{"compound": "monoclinic ZrO2", "space_group": "P21/c", "system": "Sc on Zr's site next to a vacancy of O, charge +2, spin 1/2, on the O site with 3 Zr at a mean 2.09 Å, about C1 symmetry, nucleus: Zr with 7 O at 2.03 to 2.27 Å, 2.22 Å from the atom with the most spin", "method": "DD-PBE0 on HSE06 geometries", "remark": "the isotropic part lacks core polarization", "axial ⁹¹Zr hyperfine coupling b (A∥ = a + 2b) [MHz]": -0.47}
{"compound": "HfZrO4", "space_group": "Pc", "system": "defect pair of N at the O position and Y at the Zr position, polar orthorhombic phase, Hf and Zr in alternate (001) planes, charge +1, spin 1/2, on the O site with 2 Hf and 1 Zr at a mean 2.11 Å, about C1 symmetry, nucleus: Zr with 7 O at 1.99 to 2.26 Å, 2.99 Å from the atom with the most spin", "method": "PBEsol on HSE06 geometries", "remark": "the isotropic part lacks core polarization", "axial ⁹¹Zr hyperfine coupling b (A∥ = a + 2b) [MHz]": -1.58}